{"compound": "amorphous phase of WO3", "system": "reaction W-O + HBr → W-Br + H-O of one molecule with one W-O bond, at one 1.69 Å bond picked as typical, with the attacked W bonded to 5 O, and the leaving O to 1 W, before the molecule comes", "method": "r2SCAN+rVV10", "remark": "a learned potential made the glass; its cells are open ones, with large voids", "Bader charge of the attacked W [e]": 2.98, "Bader charge of the leaving O [e]": -0.78}